BLYP predicts that InBAlN$_{3}$ (P3m1) (remark: doubtful: it includes the strain energy of another functional's geometry) has a formation enthalpy of -0.51 eV atom⁻¹.

PET-MAD-S 1.6 (machine-learned potential) predicts that W4MoC5 (Cm) (at 20 GPa) has a volume per atom of 9.9 Å³ per atom.

MACE-MPA-0 (machine-learned potential) gives Pb$_{2}$SnZrS$_{2}$O$_{4}$ (I4/m) (remark: without LO-TO splitting) a highest optical phonon frequency at Γ of 615 1/cm.

r2SCAN gives AgMn$_{2}$BiO$_{4}$ (P4/nmm) a magnetization M of 0.00 μB per atom.

r2SCAN predicts that Sr$_{3}$RuFeO$_{6}$ (R$\bar{3}$c) has a largest on-site spin moment of 3.830 μB.

revTPSS gives PtPdGe$_{2}$ (Pmc2$_{1}$) an average DOS within approximately ±0.2 eV of the Fermi level of 0.260 states/eV per atom.

PBEsol gives IrCoNi$_{2}$Si$_{4}$ (Pm) ((001) in-plane biaxial strain of +1.2%) an average DOS within approximately ±0.2 eV of the Fermi level of 0.354 states/eV per atom, a strain energy of 3.301 meV/atom and an average in-plane stress (σ$_{xx}$ + σ$_{yy}$)/2 (tensile > 0) of 3.696 GPa.

PET-MAD-S 1.6 (machine-learned potential) predicts that LiAgCl$_{3}$ (R3c) has a lowest optical-branch frequency at the BZ center (negative for an imaginary mode) of 47.74 1/cm.

AM05 predicts that LaLuAl$_{2}$O$_{6}$ (I$\bar{4}$2m) has a calculated E$_{g}$ of 3.82 eV.

GFN1-xTB (tight binding) gives GeSi$_{4}$C$_{5}$ (I$\bar{4}$) (same cell size and shape as SnSi$_{4}$C$_{5}$) a hole conductivity effective mass (directional harmonic mean) of 0.699 m_e.

PBE gives Hf3NbC2N2 (Cm) a shortest Nb–neighbor distance in the first coordination shell of 2.213 Å and a longest Nb bond length in the first coordination shell of 2.335 Å.

PBEsol predicts that Mg$_{4}$Sb$_{2}$Se (P4/mmm) (same cell size and shape as Mg$_{4}$As$_{2}$Se) has an average DOS within approximately ±0.2 eV of the Fermi level of 0.352 states/eV per atom.